Compound, Symmetry, Functional, Result, measured
CNNb2, Imm2, r2SCAN, ρ 7.869 g cm⁻³; average nearest-neighbor distance 2.228 Å; unit-cell edge length a 3.003 Å; lattice parameter b 5.721 Å; unit-cell parameter c 5.203 Å; average bond length from N to its 6 closest atoms 2.249 Å, -
AgAlAu, Fmm2, PBEsol, ρ 11.43 g cm⁻³; average nearest-neighbor distance 2.705 Å; average bond length from Au to its 14 closest atoms 2.945 Å; average bond length from Ag to its 14 closest atoms 2.956 Å, -
CoIn3Mg, Pm-3m, r2SCAN, ρ 5.992 g cm⁻³; average nearest-neighbor distance 2.660 Å; unit-cell edge length a 4.912 Å; average bond length from In to its 2 closest atoms 2.456 Å; average bond length from Mg to its 2 closest atoms 3.473 Å, -
GaRu4SiV2, P4_2/mmc, r2SCAN, ρ 9.564 g cm⁻³; average nearest-neighbor distance 2.566 Å; unit-cell edge length a 5.952 Å; unit-cell parameter c 5.920 Å; average bond length from Ga to its 8 closest atoms 2.587 Å; average bond length from Si to its 8 closest atoms 2.573 Å, -
MgO3Sn2, Pmn2_1, HSE06, ρ 4.402 g cm⁻³; average nearest-neighbor distance 1.989 Å; unit-cell edge length a 3.321 Å; lattice parameter b 4.932 Å; unit-cell parameter c 14.26 Å; average bond length from Mg to its 3 closest atoms 1.913 Å, -
Hf3Zr5Au8In4, Amm2, r2SCAN, ρ 12.46 g cm⁻³; average nearest-neighbor distance 2.817 Å; unit-cell edge length a 7.041 Å; lattice parameter b 10.69 Å; unit-cell parameter c 10.72 Å; average bond length from Hf to its 14 closest atoms 3.200 Å, -
Ca3Hg2P4, C2/m, r2SCAN, ρ 5.355 g cm⁻³; average nearest-neighbor distance 2.629 Å; unit-cell edge length a 15.45 Å; lattice parameter b 4.260 Å; unit-cell parameter c 6.604 Å; β (conventional cell) 113.0 degrees, -
Ca8Cd3Si4Zn, Pm-3m, r2SCAN, ρ 3.523 g cm⁻³; average nearest-neighbor distance 3.155 Å; unit-cell edge length a 7.330 Å; average bond length from Zn to its 8 closest atoms 3.136 Å; average bond length from Cd to its 8 closest atoms 3.187 Å, -
GeSi5Ti3, C2, r2SCAN, ρ 4.608 g cm⁻³; average nearest-neighbor distance 2.566 Å; unit-cell edge length a 4.737 Å; lattice parameter b 8.219 Å; unit-cell parameter c 6.602 Å; β (conventional cell) 90.01 degrees, -
CuMnPd6Pt8, Cmmm, PBEsol, ρ 16.62 g cm⁻³; average nearest-neighbor distance 2.712 Å; unit-cell edge length a 5.453 Å; lattice parameter b 15.57 Å; unit-cell parameter c 5.453 Å; average bond length from Mn to its 12 closest atoms 2.714 Å, -
BCuSTe, I2_12_12_1, HSE06, ρ 5.487 g cm⁻³; average nearest-neighbor distance 2.144 Å; unit-cell edge length a 5.187 Å; lattice parameter b 5.662 Å; unit-cell parameter c 9.646 Å; average bond length from Te to its 2 closest atoms 2.269 Å, -
C3Si5Sn2, Cm, r2SCAN, ρ 4.271 g cm⁻³; average nearest-neighbor distance 2.033 Å; unit-cell edge length a 11.74 Å; lattice parameter b 3.568 Å; unit-cell parameter c 8.777 Å; β (conventional cell) 118.9 degrees, -
Ag3Cd2CuGe2S2Te6, P1, HSE06, ρ 5.697 g cm⁻³; average nearest-neighbor distance 2.495 Å; unit-cell edge length a 7.500 Å; lattice parameter b 7.542 Å; unit-cell parameter c 8.628 Å; average bond length from Cu to its 4 closest atoms 2.558 Å, -
Cu4Ge2S2SeTe3, P1, r2SCAN, ρ 5.581 g cm⁻³; average nearest-neighbor distance 2.368 Å; unit-cell edge length a 6.895 Å; lattice parameter b 6.897 Å; unit-cell parameter c 6.956 Å; average bond length from Se to its 4 closest atoms 2.414 Å, -
Au4Ba3Cd2Mg2, Imm2, r2SCAN, ρ 8.204 g cm⁻³; average nearest-neighbor distance 2.994 Å; unit-cell edge length a 4.542 Å; lattice parameter b 15.70 Å; unit-cell parameter c 8.365 Å; average bond length from Mg to its 10 closest atoms 3.221 Å, -
Al2AsGa3InP3Sb2, P1, r2SCAN, ρ 4.498 g cm⁻³; average nearest-neighbor distance 2.450 Å; unit-cell edge length a 7.055 Å; lattice parameter b 7.060 Å; unit-cell parameter c 7.877 Å; average bond length from In to its 4 closest atoms 2.641 Å, -
AgCu3Si4Zr2, C222, r2SCAN, ρ 6.593 g cm⁻³; average nearest-neighbor distance 2.440 Å; unit-cell edge length a 5.356 Å; lattice parameter b 10.41 Å; unit-cell parameter c 5.361 Å; average bond length from Cu to its 8 closest atoms 2.528 Å, -
WGe2, P6222, r2SCAN, ρ 12.08 g cm⁻³; average nearest-neighbor distance 2.650 Å; unit-cell edge length a 4.809 Å; unit-cell parameter c 6.774 Å; average bond length from Ge to its 10 closest atoms 2.726 Å, "WGe2 (MoSi2 type, I4/mmm): density = 12.1 g/cm³ (X-ray density, Ge-rich limit of homogeneity range, X-ray powder diffraction)"
CCo2InRu, Cmmm, PBEsol, ρ 9.793 g cm⁻³; average nearest-neighbor distance 2.090 Å; average bond length from In to its 12 closest atoms 2.748 Å, -
AlCu5GaZn, Fmm2, PBEsol, ρ 8.069 g cm⁻³; average nearest-neighbor distance 2.504 Å; average bond length from Zn to its 12 closest atoms 2.655 Å; average bond length from Al to its 12 closest atoms 2.654 Å, -
In6NP2Ti6, C2/m, r2SCAN, ρ 6.127 g cm⁻³; average nearest-neighbor distance 2.437 Å; unit-cell edge length a 5.758 Å; lattice parameter b 9.977 Å; unit-cell parameter c 10.11 Å; β (conventional cell) 101.0 degrees, -
Cu2LaNi2Sc, P-3m1, r2SCAN, ρ 6.817 g cm⁻³; average nearest-neighbor distance 2.591 Å; unit-cell edge length a 4.152 Å; unit-cell parameter c 6.990 Å; average bond length from Cu to its 7 closest atoms 2.603 Å; average bond length from Ni to its 7 closest atoms 2.600 Å, -
Al3InO6, Cm, r2SCAN, ρ 4.594 g cm⁻³; average nearest-neighbor distance 1.816 Å; unit-cell edge length a 12.25 Å; lattice parameter b 3.038 Å; unit-cell parameter c 5.813 Å; β (conventional cell) 102.9 degrees, -
CaLa2RhS5O, P1, r2SCAN, ρ 4.705 g cm⁻³; average nearest-neighbor distance 2.319 Å; unit-cell edge length a 5.758 Å; lattice parameter b 6.635 Å; unit-cell parameter c 6.647 Å; mean nearest-neighbour (NN) separation for oxygen 2.127 Å, -